| Crystal | Case | Method | Remark | Result |
|---|---|---|---|---|
| the reaction CH3OH* → CH3O* + H* on Ru(10-15) precovered with 8.9 CO per nm² | 1.35 nm² cell | harmonic transition-state theory on RPBE//rev-vdW-DF2 | the layer rearranges into a higher form than its reference, and a lower one may exist; the search may have missed a lower arrangement of the layer | log10 of the backward rate constant in s⁻¹ (300 °C, per site at unit coverages) 4.9 |
| reaction Ir(cyclo[CCH2CH2CHCHCH2CH2CH])(MeCp)* → Ir(MeCp)* + cyclo[CCH2CH2CHCHCH2CH2CH]* on Ir(111) precovered with 3.7 N per nm² | A = 1.61 nm² | harmonic transition-state theory on RPBE//rev-vdW-DF2 | DFT didn't follow the whole path | log10 of the backward rate constant in s⁻¹ (300 °C, per site at unit coverages) -10.1 |
| reaction SiH3N(C(CH3)(NCH3))(CH3)* → Me-amd* + SiH3* on Ni/Si-terminated NiSi(010) (axes b < a < c) | Me-amd: N,N'-dimethylacetamidinate | harmonic transition-state theory on rev-vdW-DF2 | this method missed its lab check on barriers; a pose with a barely broken bond is lower; it probably has a faster way to split | log10 of the backward rate constant in s⁻¹ (300 °C, per site at unit coverages) 1.3 |
| the reaction Si3H8* → SiH3SiH2SiH2* + H* on Si-terminated CoSi2(111) precovered with 1.3 iPr-amd per nm² | 1.49 nm² cell, iPr-amd: N,N'-diisopropylacetamidinate | harmonic transition-state theory on RPBE//rev-vdW-DF2 | - | log10 of the backward rate constant in s⁻¹ (300 °C, per site at unit coverages) 3.9; log10 of the reaction probability per collision from the gas (300 °C, if the layer doesn't block it) -20.9 |
| surface reaction HCOOH* → HCO* + OH* on Rh(111) precovered with 1.9 (Cp)/nm² | A = 1.57 nm² | harmonic transition-state theory on r²SCAN+rVV10//rev-vdW-DF2 | the same calculation in rev-vdW-DF2 missed its lab check on clean surfaces' barriers; the slab's lower magnetic state isn't used | log10 of the backward rate constant in s⁻¹ (300 °C, per site at unit coverages) 7.9 |
| loss of one H atom from adsorbed CH3CH2OH to the Mo(110) surface, leaving CH2CH2OH* and H*, at an oxygen precoverage of 10.7 atoms per nm² | A = 1.12 nm² | harmonic transition-state theory on RPBE//rev-vdW-DF2 | the layer rearranges into a lower form than its reference; the layer has a lower arrangement that the search missed; the layer rearranges into a higher form than its reference, and a lower one may exist | log10 of the backward rate constant in s⁻¹ (300 °C, per site at unit coverages) 6.5 |